Relaxed structures from a DFT study of Rh on Hf's site in HfZrO4 (P-1)

They can include metastable forms and reference structures, such as a clean host or a free molecule. Learned potentials proposed many of the starting structures, and made any amorphous part.

A periodic cell (Hf11O48RhZr12, charge -1), relaxed in r2SCAN with forces of up to 0.16 eV/Å left:
72
Lattice="-6.0065 5.1987 -5.2178 -6.0416 -5.2094 -5.2139 -3.3502 0.0228 10.493" pbc="T T T"
O -8.563 -0.872 -7.043
Zr -10.292 0.265 -6.741
Hf -7.374 -2.39 -6.311
Hf -7.35 2.812 -6.289
O -9.06 1.739 -5.996
O -10.947 -1.272 -5.326
O -6.3 -3.903 -5.095
O -6.26 1.254 -5.103
O -11.358 1.298 -5.016
O -8.137 -1.725 -4.444
O -8.082 3.476 -4.405
Hf -9.845 -2.822 -4.134
Hf -9.774 2.376 -4.092
Zr -6.881 -0.297 -3.678
Zr -12.056 -0.218 -3.671
O -8.615 0.867 -3.385
O -5.359 -1.469 -2.712
O -10.472 -1.363 -2.71
O -5.327 3.799 -2.722
O -5.827 1.309 -2.476
O -10.929 1.349 -2.436
O -6.015 -4.047 -2.266
O -12.778 -0.876 -1.756
O -7.649 -0.922 -1.782
O -2.495 -0.872 -1.787
O -7.686 4.257 -1.797
Zr -9.353 0.21 -1.481
Zr -4.247 0.18 -1.513
Zr -14.516 0.226 -1.446
Hf -6.463 -2.436 -1.068
Hf -6.459 2.814 -1.078
O -8.226 -3.463 -0.75
O -8.16 1.709 -0.756
O -3.06 1.736 -0.822
O -10.058 -1.269 -0.083
O -4.903 -1.282 -0.091
O -5.366 1.274 0.132
O -10.488 1.296 0.159
O -12.374 -1.74 0.849
O -7.241 -1.728 0.833
O -7.209 3.477 0.825
Hf -8.962 -2.795 1.131
Hf -8.926 2.395 1.126
Zr -6.031 -0.231 1.533
Zr -0.854 -0.175 1.54
Zr -11.245 -0.169 1.553
O -7.78 -4.309 1.846
O -12.961 0.942 1.822
O -7.748 0.893 1.831
O -2.634 0.892 1.806
O -4.448 -1.353 2.517
O -9.605 -1.332 2.529
O -9.543 3.864 2.546
O -10.088 -3.833 2.784
O -10.066 1.38 2.772
O -4.941 1.359 2.751
O -6.754 -0.88 3.453
Zr -8.483 0.24 3.731
Zr -3.337 0.236 3.722
Hf -5.541 -2.363 4.166
Hf -5.568 2.823 4.166
O -7.253 -3.484 4.417
O -7.292 1.752 4.45
O -3.977 -1.262 5.136
O -9.115 -1.248 5.125
O -9.118 3.944 5.162
O -4.494 1.294 5.376
Rh -7.977 -2.697 6.101
O -6.252 -1.713 6.06
Hf -8.047 2.382 6.359
Zr -5.132 -0.206 6.783
O -6.884 0.867 7.057

A periodic cell (Hf11O48RhZr12, charge +1, atomic moments summing to 1.9 μB), relaxed in r2SCAN with forces of up to 0.21 eV/Å left:
72
Lattice="-6.0065 5.1987 -5.2178 -6.0416 -5.2094 -5.2139 -3.3502 0.0228 10.493" pbc="T T T"
O -8.563 -0.859 -7.061
Zr -10.312 0.223 -6.699
Hf -7.387 -2.375 -6.31
Hf -7.355 2.795 -6.298
O -9.067 1.72 -6.02
O -10.935 -1.283 -5.31
O -6.226 -3.879 -5.063
O -6.244 1.237 -5.112
O -11.374 1.277 -5.04
O -8.127 -1.714 -4.452
O -8.092 3.464 -4.414
Hf -9.837 -2.819 -4.112
Hf -9.785 2.377 -4.109
Zr -6.886 -0.272 -3.687
Zr -12.052 -0.222 -3.656
O -8.618 0.867 -3.398
O -5.309 -1.475 -2.757
O -10.465 -1.357 -2.689
O -5.318 3.822 -2.712
O -5.813 1.32 -2.481
O -5.953 -3.975 -2.351
O -10.933 1.358 -2.447
O -7.609 -0.898 -1.781
O -2.503 -0.893 -1.813
O -7.657 4.288 -1.781
O -12.773 -0.854 -1.733
Zr -14.525 0.192 -1.459
Zr -9.339 0.217 -1.492
Zr -4.231 0.2 -1.509
Hf -6.457 -2.421 -1.065
Hf -6.455 2.805 -1.068
O -8.172 1.732 -0.755
O -3.027 1.718 -0.795
O -8.198 -3.466 -0.74
O -10.031 -1.256 -0.061
O -4.896 -1.284 -0.108
O -5.353 1.281 0.136
O -10.506 1.304 0.156
O -12.381 -1.682 0.847
O -7.221 -1.724 0.836
O -7.213 3.485 0.832
Hf -8.928 -2.796 1.14
Hf -8.919 2.397 1.135
Zr -11.152 -0.2 1.546
Zr -6.015 -0.22 1.537
Zr -0.881 -0.205 1.551
O -7.743 0.893 1.841
O -2.618 0.899 1.821
O -12.991 1.017 1.812
O -7.761 -4.288 1.886
O -4.43 -1.352 2.516
O -9.595 -1.333 2.543
O -9.542 3.872 2.548
O -10.097 -3.846 2.797
O -10.068 1.375 2.763
O -4.929 1.364 2.762
O -6.739 -0.887 3.47
Zr -8.451 0.244 3.74
Zr -3.337 0.248 3.731
Hf -5.507 -2.367 4.137
Hf -5.553 2.833 4.175
O -7.289 -3.438 4.483
O -7.274 1.762 4.464
O -9.065 -1.308 5.162
O -4.045 -1.255 5.16
O -9.136 3.944 5.166
O -4.475 1.316 5.39
O -6.373 -1.705 6.054
Rh -7.966 -2.749 6.175
Hf -8.042 2.401 6.36
Zr -5.126 -0.161 6.806
O -6.856 0.906 7.068

A periodic cell (Hf11O48RhZr12, charge +3, atomic moments summing to 1.9 μB), relaxed in r2SCAN with forces of up to 0.47 eV/Å left:
72
Lattice="-6.0065 5.1987 -5.2178 -6.0416 -5.2094 -5.2139 -3.3502 0.0228 10.493" pbc="T T T"
O -10.49 1.102 -8.471
O -8.521 -0.852 -7.147
Zr -10.199 0.071 -6.506
Hf -7.397 -2.383 -6.344
Hf -7.35 2.793 -6.305
O -9.032 1.663 -6.004
O -10.933 -1.345 -5.248
O -6.222 1.315 -5.112
O -6.293 -3.741 -5.017
O -11.365 1.25 -5.033
O -8.167 -1.638 -4.515
O -8.117 3.487 -4.449
Hf -9.805 -2.835 -4.082
Hf -9.816 2.393 -4.117
Zr -6.947 -0.179 -3.72
Zr -6.897 4.917 -3.686
Zr -12.056 -0.245 -3.644
O -8.64 0.906 -3.388
O -5.425 -1.506 -2.848
O -10.449 -1.362 -2.678
O -5.289 3.787 -2.664
O -5.802 1.292 -2.478
O -5.719 -4.054 -2.36
O -10.943 1.36 -2.449
O -2.537 -0.931 -1.855
O -12.766 -0.887 -1.75
O -7.609 -0.888 -1.8
O -7.631 4.268 -1.818
Zr -9.347 0.222 -1.498
Zr -4.208 0.23 -1.504
Zr -14.475 0.192 -1.443
Hf -6.462 2.767 -1.058
Hf -6.464 -2.362 -1.031
O -8.094 -3.533 -0.752
O -8.189 1.729 -0.761
O -3.02 1.717 -0.797
O -9.957 -1.289 -0.078
O -4.884 -1.283 -0.144
O -10.538 1.274 0.163
O -5.331 1.276 0.151
O -7.19 -1.719 0.814
O -12.355 -1.616 0.83
O -7.239 3.504 0.802
Hf -8.869 -2.844 1.12
Hf -8.926 2.414 1.115
Zr -10.966 -0.296 1.515
Zr -5.998 -0.201 1.541
O -7.729 0.912 1.83
O -7.739 -4.305 1.9
O -2.537 0.926 1.852
O -9.533 -1.382 2.508
O -4.426 -1.345 2.512
O -9.542 3.856 2.556
O -10.079 1.351 2.744
O -10.078 -3.877 2.811
O -4.888 1.347 2.77
O -6.739 -0.88 3.483
Zr -3.322 0.214 3.736
Zr -8.408 0.32 3.721
Hf -5.544 -2.401 4.115
Hf -5.516 2.833 4.173
O -7.288 -3.477 4.52
O -7.233 1.779 4.479
O -9.141 -1.178 5.066
O -4.106 -1.283 5.174
O -9.137 3.987 5.18
O -4.414 1.307 5.383
Rh -8.145 -2.534 6.083
O -6.475 -1.736 6.114
Hf -8.002 2.424 6.37
Zr -5.082 -0.143 6.824
O -6.83 0.909 7.063

A periodic cell (Hf11O48RhZr12, charge +3, atomic moments summing to 3.6 μB), relaxed in r2SCAN with forces of up to 0.15 eV/Å left:
72
Lattice="-6.0065 5.1987 -5.2178 -6.0416 -5.2094 -5.2139 -3.3502 0.0228 10.493" pbc="T T T"
O -8.583 -0.864 -7.087
Zr -10.334 0.197 -6.653
Hf -7.397 -2.348 -6.324
Hf -7.349 2.79 -6.295
O -9.064 1.699 -6.023
O -10.937 -1.293 -5.29
O -6.241 1.255 -5.117
O -6.166 -3.829 -4.996
O -11.369 1.281 -5.007
O -8.126 -1.693 -4.469
O -8.112 3.484 -4.428
Hf -9.833 -2.813 -4.092
Hf -9.792 2.384 -4.116
Zr -12.051 -0.222 -3.65
Zr -6.899 -0.242 -3.704
O -8.604 0.872 -3.404
O -5.311 -1.647 -2.858
O -10.455 -1.357 -2.678
O -5.327 3.785 -2.695
O -5.796 1.262 -2.473
O -10.902 1.353 -2.447
O -6.018 -4.097 -2.232
O -7.573 -0.918 -1.803
O -2.526 -0.933 -1.849
O -7.698 4.227 -1.799
O -12.765 -0.849 -1.73
Zr -14.506 0.177 -1.451
Zr -9.334 0.193 -1.491
Zr -4.196 0.219 -1.478
Hf -6.44 2.773 -1.058
Hf -6.481 -2.475 -1.036
O -8.168 1.71 -0.756
O -3 1.699 -0.78
O -8.22 -3.479 -0.719
O -4.908 -1.289 -0.149
O -10.024 -1.244 -0.05
O -5.336 1.29 0.143
O -10.539 1.326 0.155
O -7.221 -1.73 0.843
O -12.397 -1.647 0.846
O -7.225 3.496 0.816
Hf -8.934 2.412 1.128
Hf -8.93 -2.789 1.156
Zr -11.133 -0.197 1.541
Zr -6.017 -0.211 1.517
Zr -0.874 -0.21 1.57
O -7.739 0.911 1.826
O -2.596 0.914 1.84
O -13.057 1.109 1.816
O -7.764 -4.294 1.887
O -9.603 -1.322 2.545
O -4.433 -1.341 2.497
O -9.534 3.88 2.557
O -10.089 -3.849 2.832
O -10.071 1.379 2.753
O -4.926 1.363 2.765
O -6.74 -0.879 3.456
Zr -8.439 0.271 3.721
Zr -3.358 0.254 3.736
Hf -5.48 -2.36 4.089
Hf -5.542 2.834 4.183
O -7.281 -3.401 4.439
O -7.267 1.771 4.462
O -9.062 -1.28 5.135
O -4.055 -1.245 5.163
O -9.145 3.963 5.177
O -4.484 1.337 5.406
O -6.394 -1.674 6.025
Rh -7.958 -2.684 6.122
Hf -8.036 2.402 6.358
Zr -5.085 -0.128 6.817
O -6.85 0.891 7.07

A periodic cell (Hf11O48RhZr12, charge -3), relaxed in r2SCAN with forces of up to 0.14 eV/Å left:
72
Lattice="-6.0065 5.1987 -5.2178 -6.0416 -5.2094 -5.2139 -3.3502 0.0228 10.493" pbc="T T T"
O -8.51 -0.903 -7.033
Zr -10.201 0.279 -6.826
Hf -7.312 -2.419 -6.29
Hf -7.327 2.822 -6.281
O -8.939 1.652 -5.913
O -6.52 -4.07 -5.294
O -10.956 -1.241 -5.331
O -11.355 1.319 -5.08
O -6.24 1.327 -5.079
O -8.15 -1.754 -4.398
O -8.077 3.478 -4.39
Hf -9.853 -2.811 -4.148
Hf -9.798 2.39 -4.099
Zr -12.052 -0.205 -3.692
Zr -6.928 -0.245 -3.733
O -8.634 0.894 -3.369
Rh -4.454 -2.824 -3.287
O -10.472 -1.359 -2.724
O -5.318 3.856 -2.732
O -5.445 -1.174 -2.625
O -10.954 1.353 -2.465
O -5.825 1.406 -2.482
O -6.013 -3.898 -2.445
O -12.764 -0.872 -1.761
O -7.706 -0.904 -1.773
O -7.642 4.33 -1.778
O -2.458 -0.817 -1.737
Zr -9.371 0.23 -1.491
Zr -4.239 0.231 -1.506
Hf -6.442 -2.376 -1.082
Hf -6.453 2.854 -1.087
O -3.118 1.822 -0.855
O -8.209 -3.45 -0.814
O -8.178 1.755 -0.785
O -10.034 -1.299 -0.11
O -4.862 -1.266 -0.07
O -10.482 1.257 0.148
O -5.395 1.271 0.128
O -7.203 -1.758 0.84
O -7.194 3.442 0.844
O -12.296 -1.841 0.861
Hf -8.95 -2.836 1.081
Hf -8.935 2.393 1.113
Zr -0.854 -0.152 1.462
Zr -11.153 -0.264 1.551
Zr -6.027 -0.227 1.555
O -7.818 -4.394 1.727
O -12.902 0.65 1.698
O -7.77 0.859 1.799
O -2.683 0.858 1.765
O -9.525 -1.365 2.502
O -4.454 -1.359 2.531
O -9.546 3.842 2.542
O -10.088 -3.818 2.679
O -4.958 1.365 2.729
O -10.066 1.362 2.774
O -6.724 -0.817 3.513
Zr -3.353 0.215 3.707
Zr -8.521 -4.929 3.757
Zr -8.502 0.229 3.761
Hf -5.58 2.817 4.145
O -7.329 -3.451 4.212
Hf -5.687 -2.423 4.247
O -7.303 1.766 4.432
O -3.992 -1.271 5.149
O -9.297 -1.128 5.075
O -9.068 3.921 5.165
O -4.485 1.26 5.316
O -6.236 -1.841 6.2
Hf -8.035 2.41 6.372
Zr -5.138 -0.239 6.767
O -6.894 0.837 7.032

A periodic cell (Hf11O48RhZr12, charge -2, atomic moments summing to 1 μB), relaxed in r2SCAN with forces of up to 0.12 eV/Å left:
72
Lattice="-6.0065 5.1987 -5.2178 -6.0416 -5.2094 -5.2139 -3.3502 0.0228 10.493" pbc="T T T"
O -8.55 -0.916 -7.012
Zr -10.258 0.253 -6.758
Hf -7.368 -2.398 -6.295
Hf -7.339 2.828 -6.276
O -9.046 1.742 -5.991
O -10.949 -1.279 -5.322
O -6.332 -3.911 -5.119
O -6.261 1.329 -5.08
O -11.353 1.302 -5.017
O -8.156 -1.749 -4.403
O -8.082 3.492 -4.399
Hf -9.851 -2.832 -4.133
Hf -9.778 2.385 -4.094
Zr -6.897 -0.279 -3.691
Zr -12.053 -0.217 -3.677
O -8.621 0.874 -3.388
O -10.477 -1.364 -2.714
O -5.378 -1.399 -2.684
O -5.326 3.8 -2.716
O -5.83 1.325 -2.474
O -10.925 1.35 -2.442
O -6.004 -4.035 -2.271
O -12.778 -0.888 -1.765
O -7.669 -0.921 -1.777
O -2.492 -0.863 -1.78
O -7.677 4.263 -1.794
Zr -9.361 0.21 -1.48
Zr -4.258 0.175 -1.519
Zr -14.508 0.245 -1.442
Hf -6.456 -2.427 -1.08
Hf -6.457 2.817 -1.078
O -8.221 -3.46 -0.767
O -8.164 1.715 -0.765
O -3.079 1.732 -0.814
O -10.046 -1.285 -0.103
O -4.895 -1.285 -0.08
O -5.386 1.262 0.132
O -10.48 1.287 0.162
O -12.346 -1.774 0.848
O -7.232 -1.738 0.83
O -7.205 3.468 0.827
Hf -8.96 -2.803 1.12
Hf -8.931 2.396 1.122
Zr -6.039 -0.235 1.54
Zr -0.837 -0.155 1.538
Zr -11.225 -0.199 1.574
O -7.787 -4.328 1.817
O -7.757 0.886 1.814
O -2.639 0.879 1.806
O -12.91 0.792 1.873
O -4.455 -1.355 2.527
O -9.58 -1.349 2.509
O -9.536 3.859 2.555
O -10.08 -3.831 2.772
O -10.069 1.382 2.781
O -4.945 1.354 2.75
O -6.764 -0.873 3.462
Zr -3.332 0.232 3.721
Zr -8.504 0.255 3.738
Hf -5.561 -2.365 4.183
Hf -5.57 2.821 4.162
O -7.225 -3.509 4.371
O -7.293 1.753 4.449
O -3.949 -1.264 5.137
O -9.293 -1.111 5.064
O -9.097 3.965 5.172
O -4.489 1.283 5.366
Rh -7.978 -2.674 6.087
O -6.218 -1.708 6.067
Hf -8.04 2.391 6.368
Zr -5.122 -0.211 6.787
O -6.882 0.864 7.056

A periodic cell (Hf11O48RhZr12, atomic moments summing to 1 μB), relaxed in r2SCAN with forces of up to 0.17 eV/Å left:
72
Lattice="-6.0065 5.1987 -5.2178 -6.0416 -5.2094 -5.2139 -3.3502 0.0228 10.493" pbc="T T T"
O -8.562 -0.869 -7.047
Zr -10.288 0.25 -6.742
Hf -7.379 -2.383 -6.322
Hf -7.351 2.801 -6.303
O -9.06 1.729 -6.004
O -10.939 -1.278 -5.327
O -6.255 -3.88 -5.094
O -6.255 1.245 -5.114
O -11.375 1.286 -5.053
O -8.132 -1.722 -4.451
O -8.091 3.471 -4.415
Hf -9.84 -2.818 -4.128
Hf -9.785 2.376 -4.109
Zr -6.891 -0.278 -3.69
Zr -12.054 -0.221 -3.675
O -8.625 0.868 -3.397
O -5.335 -1.465 -2.741
O -10.47 -1.36 -2.708
O -5.327 3.811 -2.727
O -5.823 1.316 -2.484
O -10.944 1.354 -2.452
O -5.954 -3.966 -2.373
O -12.777 -0.868 -1.753
O -7.63 -0.903 -1.783
O -2.504 -0.889 -1.809
O -7.658 4.292 -1.791
Zr -14.518 0.211 -1.464
Zr -9.353 0.216 -1.492
Zr -4.239 0.195 -1.516
Hf -6.462 -2.42 -1.073
Hf -6.453 2.813 -1.081
O -8.207 -3.467 -0.754
O -8.169 1.726 -0.764
O -3.041 1.722 -0.813
O -10.049 -1.263 -0.082
O -4.904 -1.282 -0.106
O -10.496 1.299 0.147
O -5.361 1.28 0.128
O -12.37 -1.733 0.844
O -7.234 -1.727 0.827
O -7.215 3.484 0.82
Hf -8.954 -2.794 1.129
Hf -8.924 2.392 1.126
Zr -11.223 -0.173 1.545
Zr -6.023 -0.228 1.532
Zr -0.87 -0.196 1.534
O -7.743 0.892 1.829
O -2.625 0.893 1.805
O -12.951 0.955 1.821
O -7.766 -4.289 1.865
O -4.438 -1.355 2.511
O -9.601 -1.334 2.534
O -9.548 3.868 2.536
O -10.098 -3.845 2.78
O -10.059 1.376 2.763
O -4.934 1.361 2.751
O -6.748 -0.888 3.457
Zr -8.471 0.235 3.728
Zr -3.342 0.241 3.72
Hf -5.535 -2.376 4.149
Hf -5.564 2.826 4.165
O -7.288 1.754 4.448
O -7.277 -3.471 4.485
O -4.033 -1.264 5.142
O -9.096 -1.284 5.153
O -9.133 3.946 5.155
O -4.484 1.299 5.375
O -6.341 -1.73 6.059
Rh -8 -2.73 6.162
Hf -8.044 2.391 6.352
Zr -5.14 -0.194 6.786
O -6.873 0.885 7.055

A periodic cell (Hf11O48RhZr12, charge +2, atomic moments summing to 2.8 μB), relaxed in r2SCAN with forces of up to 0.17 eV/Å left:
72
Lattice="-6.0065 5.1987 -5.2178 -6.0416 -5.2094 -5.2139 -3.3502 0.0228 10.493" pbc="T T T"
O -8.572 -0.854 -7.076
Zr -10.331 0.204 -6.666
Hf -7.401 -2.36 -6.32
Hf -7.361 2.792 -6.294
O -9.074 1.711 -6.028
O -10.939 -1.291 -5.298
O -6.242 1.239 -5.118
O -6.19 -3.865 -5.036
O -11.374 1.277 -5.022
O -8.121 -1.709 -4.464
O -8.1 3.466 -4.424
Hf -9.835 -2.819 -4.102
Hf -9.785 2.382 -4.119
Zr -12.055 -0.224 -3.653
Zr -6.904 -0.25 -3.697
O -8.618 0.861 -3.405
O -5.302 -1.558 -2.814
O -10.46 -1.357 -2.684
O -5.319 3.802 -2.703
O -5.804 1.292 -2.478
O -10.911 1.356 -2.447
O -5.97 -4.033 -2.305
O -7.577 -0.905 -1.797
O -2.517 -0.912 -1.844
O -7.677 4.258 -1.788
O -12.76 -0.834 -1.72
Zr -14.518 0.175 -1.455
Zr -9.329 0.204 -1.491
Zr -4.214 0.215 -1.494
Hf -6.466 -2.453 -1.051
Hf -6.461 2.794 -1.06
O -3.018 1.711 -0.797
O -8.204 -3.471 -0.73
O -8.181 1.717 -0.748
O -4.901 -1.286 -0.138
O -10.021 -1.245 -0.053
O -5.347 1.285 0.14
O -10.541 1.32 0.159
O -7.215 -1.725 0.838
O -7.219 3.488 0.835
O -12.385 -1.666 0.852
Hf -8.916 -2.791 1.144
Hf -8.923 2.402 1.131
Zr -11.134 -0.208 1.545
Zr -6.016 -0.213 1.524
Zr -0.885 -0.217 1.57
O -7.746 0.895 1.839
O -2.61 0.904 1.828
O -13.026 1.071 1.81
O -7.759 -4.285 1.899
O -4.435 -1.346 2.502
O -9.596 -1.332 2.55
O -9.535 3.878 2.552
O -10.096 -3.85 2.816
O -10.072 1.378 2.757
O -4.926 1.364 2.766
O -6.739 -0.88 3.472
Zr -3.335 0.248 3.732
Zr -8.44 0.265 3.73
Hf -5.486 -2.36 4.099
Hf -5.546 2.836 4.18
O -7.293 -3.405 4.468
O -7.272 1.776 4.459
O -9.059 -1.302 5.156
O -4.066 -1.249 5.165
O -9.142 3.948 5.173
O -4.473 1.332 5.398
O -6.399 -1.702 6.048
Rh -7.967 -2.714 6.159
Hf -8.039 2.403 6.357
Zr -5.093 -0.128 6.815
O -6.856 0.885 7.057

A periodic cell (Hf11O48RhZr12, charge +5), relaxed in r2SCAN with forces of up to 0.41 eV/Å left:
72
Lattice="-6.0065 5.1987 -5.2178 -6.0416 -5.2094 -5.2139 -3.3502 0.0228 10.493" pbc="T T T"
O -10.489 1.151 -8.449
O -8.537 -0.864 -7.165
Zr -10.203 0.066 -6.506
Hf -7.405 -2.365 -6.374
Hf -7.353 2.777 -6.308
O -9.02 1.646 -5.995
O -10.927 -1.349 -5.238
O -6.216 1.332 -5.123
O -6.29 -3.687 -4.969
O -11.363 1.25 -5.035
O -8.156 -1.631 -4.531
O -8.135 3.504 -4.465
Hf -9.798 -2.831 -4.074
Hf -9.825 2.399 -4.12
Zr -6.956 -0.139 -3.738
Zr -6.901 4.902 -3.666
Zr -12.034 -0.241 -3.643
O -8.639 0.911 -3.387
O -5.411 -1.513 -2.884
O -10.437 -1.364 -2.672
O -5.291 3.787 -2.655
O -5.794 1.282 -2.482
O -5.715 -4.046 -2.369
O -10.931 1.351 -2.45
O -2.575 -0.973 -1.888
O -12.768 -0.913 -1.759
O -7.578 -0.907 -1.82
O -7.651 4.235 -1.824
Zr -14.47 0.16 -1.465
Zr -9.339 0.212 -1.493
Zr -4.21 0.238 -1.491
Hf -6.448 2.754 -1.054
Hf -6.467 -2.388 -1.001
O -2.995 1.695 -0.791
O -8.087 -3.559 -0.727
O -8.172 1.707 -0.749
O -9.948 -1.294 -0.074
O -4.89 -1.285 -0.146
O -10.542 1.275 0.147
O -5.317 1.284 0.152
O -7.202 -1.706 0.818
O -12.357 -1.615 0.818
O -7.256 3.529 0.789
Hf -8.878 -2.842 1.133
Hf -8.938 2.416 1.108
Zr -10.97 -0.284 1.505
Zr -5.987 -0.189 1.54
O -7.705 0.944 1.839
O -7.708 -4.282 1.918
O -2.511 0.942 1.868
O -9.541 -1.378 2.51
O -4.438 -1.347 2.516
O -9.538 3.863 2.56
O -10.077 1.352 2.731
O -10.076 -3.891 2.82
O -4.875 1.339 2.767
O -6.76 -0.892 3.482
Zr -3.331 0.205 3.744
Zr -8.414 0.33 3.711
Hf -5.547 -2.413 4.109
Hf -5.495 2.815 4.174
O -7.324 -3.461 4.537
O -7.219 1.766 4.485
O -9.148 -1.164 5.067
O -4.122 -1.291 5.173
O -9.144 4.005 5.189
O -4.414 1.304 5.386
Rh -8.194 -2.515 6.089
O -6.51 -1.744 6.115
Hf -8.001 2.44 6.367
Zr -5.079 -0.153 6.815
O -6.823 0.91 7.061

A periodic cell (Hf11O48RhZr12, charge +5, atomic moments summing to 1.8 μB), relaxed in r2SCAN with forces of up to 0.11 eV/Å left:
72
Lattice="-6.0065 5.1987 -5.2178 -6.0416 -5.2094 -5.2139 -3.3502 0.0228 10.493" pbc="T T T"
O -8.564 -0.882 -7.053
Zr -10.298 0.168 -6.687
Hf -7.366 -2.381 -6.311
Hf -7.336 2.772 -6.318
O -9.057 1.688 -6.035
O -10.93 -1.302 -5.298
O -6.212 -3.887 -5.058
O -6.24 1.243 -5.128
O -11.407 1.267 -5.124
O -8.131 -1.699 -4.447
O -8.127 3.46 -4.426
Hf -9.842 -2.807 -4.095
Hf -9.836 2.393 -4.132
Zr -12.04 -0.22 -3.671
Zr -6.9 -0.216 -3.706
O -8.632 0.885 -3.426
O -5.288 -1.443 -2.759
O -10.461 -1.348 -2.684
O -5.33 3.856 -2.71
O -5.811 -3.815 -2.573
O -5.793 1.322 -2.494
O -10.946 1.356 -2.479
O -12.78 -0.887 -1.759
O -7.6 -0.879 -1.794
O -2.525 -0.929 -1.83
O -7.641 4.304 -1.779
Zr -14.506 0.165 -1.46
Zr -9.364 0.207 -1.499
Zr -4.217 0.221 -1.484
Hf -6.441 2.785 -1.067
Hf -6.467 -2.388 -1.045
O -8.151 -3.497 -0.751
O -8.172 1.723 -0.764
O -2.988 1.692 -0.776
O -10.013 -1.261 -0.056
O -4.899 -1.282 -0.11
O -10.525 1.301 0.138
O -5.347 1.293 0.136
O -7.231 -1.689 0.824
O -12.399 -1.639 0.849
O -7.247 3.514 0.808
Hf -8.926 -2.793 1.141
Hf -8.943 2.405 1.123
Zr -11.088 -0.208 1.539
Zr -5.99 -0.193 1.545
Zr -0.919 -0.248 1.528
O -2.598 0.911 1.834
O -7.721 -4.249 1.906
O -7.725 0.922 1.852
O -12.926 1.039 1.867
O -4.435 -1.35 2.522
O -9.542 3.869 2.546
O -9.579 -1.345 2.563
O -10.062 1.356 2.749
O -10.087 -3.872 2.806
O -4.919 1.36 2.766
O -6.759 -0.91 3.48
Zr -3.365 0.229 3.745
Zr -8.446 0.232 3.754
Hf -5.54 -2.404 4.117
Hf -5.534 2.824 4.178
O -7.248 1.739 4.481
O -7.312 -3.47 4.587
O -9.087 -1.335 5.21
O -4.134 -1.273 5.175
O -9.157 3.937 5.167
O -4.445 1.32 5.39
O -6.523 -1.742 6.111
Rh -8.064 -2.787 6.315
Hf -8.049 2.42 6.352
Zr -5.089 -0.14 6.819
O -6.827 0.921 7.074

A periodic cell (Hf11O48RhZr12, charge +4, atomic moments summing to 2.8 μB), relaxed in r2SCAN with forces of up to 0.43 eV/Å left:
72
Lattice="-6.0065 5.1987 -5.2178 -6.0416 -5.2094 -5.2139 -3.3502 0.0228 10.493" pbc="T T T"
O -10.476 1.144 -8.44
O -8.524 -0.854 -7.148
Zr -10.202 0.058 -6.501
Hf -7.414 -2.386 -6.35
Hf -7.363 2.779 -6.305
O -9.033 1.65 -5.999
O -10.933 -1.349 -5.239
O -6.222 1.302 -5.12
O -6.289 -3.756 -5.031
O -11.369 1.247 -5.035
O -8.157 -1.639 -4.521
O -8.13 3.489 -4.46
Hf -9.805 -2.83 -4.075
Hf -9.82 2.391 -4.124
Zr -6.961 -0.168 -3.721
Zr -6.912 4.903 -3.679
Zr -12.052 -0.239 -3.636
O -8.64 0.903 -3.387
O -5.421 -1.558 -2.892
O -10.452 -1.359 -2.669
O -5.29 3.784 -2.664
O -5.801 1.279 -2.476
O -10.93 1.362 -2.452
O -5.711 -4.056 -2.381
O -2.55 -0.952 -1.88
O -7.593 -0.893 -1.805
O -7.635 4.259 -1.817
O -12.765 -0.862 -1.726
Zr -14.511 0.149 -1.463
Zr -9.339 0.216 -1.492
Zr -4.203 0.235 -1.499
Hf -6.46 2.765 -1.053
Hf -6.473 -2.374 -1.015
O -8.189 1.726 -0.752
O -3.018 1.708 -0.793
O -8.087 -3.545 -0.729
O -4.888 -1.288 -0.155
O -9.952 -1.286 -0.068
O -10.555 1.282 0.157
O -5.325 1.277 0.153
O -7.194 -1.709 0.816
O -12.353 -1.618 0.834
O -7.244 3.516 0.812
Hf -8.871 -2.836 1.128
Hf -8.924 2.417 1.114
Zr -10.97 -0.291 1.518
Zr -5.993 -0.194 1.535
O -7.722 0.916 1.831
O -7.72 -4.27 1.942
O -2.527 0.938 1.862
O -9.535 -1.38 2.522
O -4.426 -1.34 2.509
O -9.539 3.867 2.558
O -10.076 1.357 2.737
O -10.086 -3.877 2.806
O -4.887 1.346 2.771
O -6.751 -0.903 3.488
Zr -3.315 0.222 3.736
Zr -8.406 0.337 3.71
Hf -5.496 -2.383 4.101
Hf -5.513 2.832 4.176
O -7.312 -3.44 4.546
O -7.231 1.784 4.473
O -9.115 -1.191 5.063
O -4.097 -1.275 5.174
O -9.145 3.974 5.184
O -4.414 1.316 5.382
Rh -8.152 -2.538 6.047
O -6.479 -1.717 6.082
Hf -8.003 2.425 6.368
Zr -5.087 -0.131 6.817
O -6.834 0.905 7.06
